Calculated properties

According to DFT (PBEsol), ZrAl3-type MnPd3 ((100)-plane biaxial strain: +2%) has a calculated bandgap energy of 0.00 eV.

According to HSE06 hybrid DFT, ScTiPbN in P-6m2 has a calculated bandgap energy of 0.00 eV.

According to HSE03, Tl2SCl4Br2 in I4/mmm has a calculated bandgap energy of 2.34 eV.

According to vdW-DF2, Na4Ga3Ge in Pmm2 has a calculated bandgap energy of 0.00 eV.